{"formula": "half-monolayer (2×1) phase of O in triply coordinated sites on Mo(110)", "case": "S atom (in C4H9S; bonded to C, and to 3 Mo of the surface) of reacted BuSH (split into C4H9S (on Mo) and H (on Mo)), surface coverage 0.89 nm⁻²", "xc": "RPBE ΔSCF on r2SCAN+rVV10 geometries", "remark": "not checked against measurements; other products may be lower", "core-level S 2p3/2 binding-energy shift (relative to S bonded to H and C in gaseous BuSH, after adding the adsorbate-free surface's work function) [eV]": -1.77}
{"formula": "bare Ir(111) slab", "case": "S atom (in F3S; bonded to 3 F, and to 3 Ir of the surface) of reacted SF4 (split into F3S (on Ir) and F (on Ir)), surface coverage 0.98 nm⁻²", "xc": "PBEsol ΔSCF on r2SCAN+rVV10 geometries", "remark": "not checked against measurements; other products may be lower", "ΔE_B(S 2p3/2) relative to S bound to 4 F in SF4(g), with the adsorbate-free work function φ added to the Fermi-referenced E_B [eV]": -5.37}
{"formula": "dimerized Si(100) (2×1) with a monolayer of H, one on each dimer atom", "case": "S atom (in ClOS; bonded to O and Cl) of reacted SOCl2 (split into ClOS (on Si) and Cl (on Si)), surface coverage 0.85 nm⁻²", "xc": "PBEsol ΔSCF on r2SCAN+rVV10 geometries", "remark": "not checked against measurements; other products may be lower; less sure, as electrons probably drifted into a level that the hole pulls down", "S 2p3/2 core-level shift relative to S bonded to O and 2 Cl in gas-phase SOCl2 [eV]": -4.92}
{"formula": "bare Rh(111) slab", "case": "S atom (bonded to C, and to Rh of the surface) of intact adsorbed COS, surface coverage 1.01 nm⁻²", "xc": "PBEsol ΔSCF on r2SCAN+rVV10 geometries", "remark": "not checked against measurements; at best metastable, as a reacted form is lower", "ΔE_B(S 2p3/2) relative to C-bonded S in COS gas with the surface's pre-adsorption work function added [eV]": -1.99}
{"formula": "bare Ru(0001) slab", "case": "S atom (bonded to 3 Ru of the surface) of reacted H2S (split into S (on Ru) and 2 × H (on Ru)), surface coverage 0.99 nm⁻²", "xc": "PBEsol ΔSCF on r2SCAN+rVV10 geometries", "remark": "not checked against measurements; other products may be lower", "ΔE_B(S 2p3/2) relative to S bound to 2 H in H2S(g), with the adsorbate-free work function φ added to the Fermi-referenced E_B [eV]": -3.39}